Computed values

orthorhombic ammoniated mercury (Hg(NH2)Cl) (space group Pmma) by r2SCAN+rVV10 → me*[100] 0.41 m0, me* along c 0.66 m0, electron mass parallel to the b-axis 0.75 m0
triclinic CuZn4(TeO3)4Cl2 (space group P-1) by DFT (r2SCAN) → effective mass mn* for electrons 3° away from the a axis 13 m0
trigonal Gd2SiAt2 (space group P-3m1) by r2SCAN+rVV10 → me* (∥ ab) 0.28 m0, me* along c 1.8 m0
rhombohedral Ba4Ir3NbO12 (space group R-3m) by DFT (r2SCAN) → me* (∥ ab) 1.5 m0, me* along c 0.35 m0
tetragonal Rb2BiInTe4 (space group I-42m) by r2SCAN+rVV10 → me* (∥ ab) 0.84 m0, me* along c 0.23 m0
monoclinic FrRbCu2Te2 (space group Cm) by r2SCAN+rVV10 → electron mass 7° off the [10−1] direction 0.34 m0, electron mass transverse to that direction 0.26 m0
hexagonal Sr4Ta2O9 (space group P6_3/m) by DFT (r2SCAN) → me* (∥ ab) 1.1 m0, me* along c 2.0 m0
monoclinic Tl3TmSc2Te6 (space group C2/m) by r2SCAN+rVV10 → me*[100] 0.53 m0, electron mass parallel to the b-axis 0.58 m0, out-of-plane (⊥ ab) electron effective mass m* 19 m0
Tl2PtI4 (space group P4/mmm) by r2SCAN+rVV10 → me* (∥ ab) 0.37 m0, me* along c 2.5 m0
tetragonal CuAlSnSe4 (space group I-4) by r2SCAN+rVV10 → me* (∥ ab) 0.18 m0, me* along c 0.27 m0
tetragonal Mg2ZnMnO4 (space group I-42m) by r2SCAN+U → me* (∥ ab) 0.33 m0, me* along c 0.34 m0
monoclinic Bi2TeSI2 (space group Pm) by r2SCAN+rVV10 → electron mass parallel to the b-axis 0.21 m0, effective mass mn* for electrons 11° away from the a axis 0.26 m0, me* (11° from c*) 1.7 m0
orthorhombic yttrium metaphosphate (YP3O9) (space group C222_1) by DFT (r2SCAN) → me* along c 0.51 m0, me*[100] 0.55 m0, electron mass parallel to the b-axis 0.59 m0
Na3RuO5 (space group P3121) by DFT (r2SCAN) → me* (∥ ab) 26 m0
monoclinic PbPuO5 (space group C2/c) by DFT (r2SCAN) → me* (4° from a*) 3.2 m0, electron effective mass at 4° from the c axis 27 m0, electron mass parallel to the b-axis 38 m0
triclinic manganese titanate (MnTiO3) (space group P-1) by r2SCAN+U → me*[100] 1.9 m0, me* along c 13 m0, effective electron mass along b* 20 m0